According to r2SCAN+U, CoP$_{4}$O$_{12}$ [#2] has a nearest neighbours (P–O) of 1.49 Å and a nearest neighbours (Co–O) of 1.92 Å.